Simulation summary

Formula, Space group, Functional, Result
intermetallic Pd2Pt3Ga, C2/m, r2SCAN, principal EFG component Vzz at the Ga site -7.08 ×10²¹ V/m²; electric field gradient asymmetry η at the gallium nucleus 0.02; magnitude of the Ga quadrupole coupling constant 29.3 MHz; frequency of the uppermost Ga NQR line 14.6 MHz
BaAcBiO4, Imma, r2SCAN, principal EFG component Vzz at the Ba site -2.72 ×10²¹ V/m²; electric field gradient asymmetry η at the barium nucleus 0.13; magnitude of the Ba quadrupole coupling constant 15.5 MHz; frequency of the uppermost Ba NQR line 7.77 MHz; principal EFG component Vzz at the Bi site -6.90 ×10²¹ V/m²; electric field gradient asymmetry η at the bismuth nucleus 0.84
Ca2AuZn, Amm2, r2SCAN, principal EFG component Vzz at the Zn site 3.91 ×10²¹ V/m²; electric field gradient asymmetry η at the zinc nucleus 0.42; magnitude of the Zn quadrupole coupling constant 11.5 MHz; frequency of the uppermost Zn NQR line 3.35 MHz
Br6IK2Na, P-1, r2SCAN+rVV10, principal EFG component Vzz at the K site -1.03 ×10²¹ V/m²; electric field gradient asymmetry η at the potassium nucleus 0.54; magnitude of the K quadrupole coupling constant 1.50 MHz; frequency of the uppermost K NQR line 0.783 MHz; principal EFG component Vzz at the Na site 0.75 ×10²¹ V/m²; electric field gradient asymmetry η at the sodium nucleus 0.38